DFT results

SevenNet-l3i5 (machine-learned potential) run on Ba1 Bi1 O6 Rh1 (11-20) surface (P312), 10.8-Å-thick slab finished: surface energy per unit area = 0.68 J/m²
MACE-MPA-0 (machine-learned potential) run on Ca1 Ga2 Ru1 (100) surface (Pnma), 3.7-Å-thick slab finished: surface energy per unit area = 1.08 J/m²
PBEsol+SOC run on Ce2 O2 S1 (11-20) surface (P-3m1), 7.8-Å-thick slab finished: surface energy per unit area = 1.10 J/m²
PBEsol run on Ca3 Cu4 Ga4 (100) surface (I-43m), 11.2-Å-thick slab finished: surface energy per unit area = 1.33 J/m²
r2SCAN+SOC run on SrMg6La5 (Immm), (100) surface, 8.3 Å film (remark: doubtful: it includes the strain energy of another functional's geometry) finished: surface energy per unit area = 0.77 J/m²
HSE12s run on In3GaNAs3 (Cm), (010) surface, 4.0 Å film (remark: doubtful: it includes the strain energy of another functional's geometry) finished: surface energy per unit area = 0.35 J/m²
r2SCAN+SOC run on Ca5 Pb3 Zn1 (10-10) surface (P6₃/mcm), 8.1-Å-thick slab (remark: doubtful: it includes the strain energy of another functional's geometry) finished: surface energy per unit area = 0.75 J/m²
HSE06 run on LaRh2Si2N (I4/mmm), (100) surface, 8.0 Å film (remark: doubtful: it includes the strain energy of another functional's geometry) finished: surface energy per unit area = 1.85 J/m²
PBEsol run on Cs2 Hg1 Sn1 Te4 (100) surface (I-42m), 4.5-Å-thick slab finished: surface energy per unit area = 0.19 J/m²
r2SCAN run on copper(II) hexafluorozirconate (CuZrF₆) (C2/m), (001) surface, 12.4-Å-thick slab finished: surface energy per unit area = 0.21 J/m²
MACE-MPA-0 (machine-learned potential) run on Cu1 La1 O3 (010) surface (Ama2), 6.3-Å-thick slab finished: surface energy per unit area = 0.96 J/m²
HISS run on magnesium silicide (Mg₂Si) (Pnma), (001) surface, 16.0-Å-thick slab (remark: doubtful: it includes the strain energy of another functional's geometry) finished: surface energy per unit area = 0.81 J/m²
HSE06 run on Br4 Cs1 Cu2 Li1 (100) surface (I222), 9.8-Å-thick slab finished: surface energy per unit area = 0.17 J/m²
LDA run on Cs3F2Cl (P-3m1), (11-20) surface, 11.0 Å film (remark: doubtful: it includes the strain energy of another functional's geometry) finished: surface energy per unit area = 0.28 J/m²
HSE06 run on Mg2Cd3Te5 (Imm2), (100) surface, 4.6 Å film finished: surface energy per unit area = 0.23 J/m²
PBEsol run on Eu1 Hg1 Pb1 (10-10) surface (P6₃mc), 12.9-Å-thick slab finished: surface energy per unit area = 0.87 J/m²
rMS-RPBEl run on Au4Ag3Al (P4/mmm), (110) surface, 10.5 Å film (remark: doubtful: it includes the strain energy of another functional's geometry) finished: surface energy per unit area = 0.89 J/m²
r2SCAN+D3(BJ) run on CaNbB4 (P6/mmm), (11-20) surface, 9.3 Å film finished: surface energy per unit area = 2.91 J/m²
r2SCAN run on Co1 La1 Ni1 P2 (100) surface (I-4m2), 7.6-Å-thick slab finished: surface energy per unit area = 1.35 J/m²
PET-OMAD-S (machine-learned potential) run on monoclinic hafnium oxide (100) surface, 10.0-Å-thick slab finished: surface energy per unit area = 1.77 J/m²
PBEsol run on Ag1 Al1 Mg2 S4 (100) surface (I-42m), 5.7-Å-thick slab finished: surface energy per unit area = 0.87 J/m²
WC run on Rh8 V1 (100) surface (I4/mmm), 8.0-Å-thick slab (remark: doubtful: it includes the strain energy of another functional's geometry) finished: surface energy per unit area = 2.91 J/m²
PET-OMat-S (machine-learned potential) run on iron indium sulfide (FeIn₂S₄) (I-42m), (101) surface, 9.9-Å-thick slab finished: surface energy per unit area = 0.42 J/m²
EAM (force field) run on Au1 Ni1 Pd1 Ti1 (100) surface (I-4m2), 9.6-Å-thick slab finished: surface energy per unit area = 1.40 J/m²
BEEF-vdW run on Co1 Ru1 Si2 Ta2 (11-20) surface (R-3m), 5.9-Å-thick slab (remark: doubtful: it includes the strain energy of another functional's geometry) finished: surface energy per unit area = 2.01 J/m²
PBEsol run on Ru2AuAl3 (P4/mmm), (110) surface, 6.5 Å film finished: surface energy per unit area = 1.94 J/m²
WC run on W2Co3Ni3 (R32), (10-10) surface, 9.7 Å film (remark: doubtful: it includes the strain energy of another functional's geometry) finished: surface energy per unit area = 3.31 J/m²
rev-vdW-DF2 run on C4 Mo1 Ti3 (11-20) surface (R-3m), 4.6-Å-thick slab (remark: doubtful: it includes the strain energy of another functional's geometry) finished: surface energy per unit area = 3.78 J/m²
HSE12s run on FeCo5 (P-3m1), (10-10) surface, 10.2 Å film (remark: doubtful: it includes the strain energy of another functional's geometry) finished: surface energy per unit area = 2.86 J/m²
r2SCAN+rVV10 run on HfZrGa2 (I-4m2), (001) surface, 10.1 Å film finished: surface energy per unit area = 1.78 J/m²
PBEsol run on Mg2 S1 Se2 Zn1 (100) surface (Cmc2₁), 6.2-Å-thick slab finished: surface energy per unit area = 0.54 J/m²
HSE06 run on Pt2 Ta1 (001) surface (I4/mmm), 4.2-Å-thick slab (remark: doubtful: it includes the strain energy of another functional's geometry) finished: surface energy per unit area = 2.60 J/m²